{"compound": "amorphous InGaZnO_x (In/Ga/Zn molar ratio 1/2/1)", "system": "Ga atom (with a share of the trapped electrons; neighbours O at 1.88, 1.97 and 2.03 Å; nearest metal Zn at 2.71 Å; 1.57 Å from the defect) at an O vacancy (charge 0; the missing O was bonded to 1 In, 1 Ga and 1 Zn; nearest metals Ga at 1.6 Å, Zn at 1.8 Å, In at 2.5 Å, Zn at 3.2 Å and Ga at 3.3 Å)", "method": "r2SCAN", "remark": "a learned potential made the glass", "increase in s-electron count within the atomic sphere relative to the same atom without the defect": 0.13}
{"compound": "amorphous In2O3", "system": "In atom (with a share of the trapped electrons; neighbours O at 2.08, 2.20, 2.23 and 2.27 Å; nearest metal In at 3.09 Å; 1.98 Å from the defect) at an O vacancy (charge 0; the missing O was bonded to 4 In; nearest metals In at 1.7 Å, In at 2.0 Å, In at 2.3 Å, In at 2.7 Å and In at 3.4 Å)", "method": "r2SCAN", "remark": "a learned potential made the glass", "increase in s-electron count within the atomic sphere relative to the same atom without the defect": 0.08}